First-principles data

dissociation of adsorbed CH3C(CH2)CH2 into adsorbed trimethylenemethane and H on Ru(10-11), tmm: trimethylenemethane
functional: rev-vdW-DF2
remark: not checked against measurements
reaction energy (each species adsorbed separately): -0.40 eV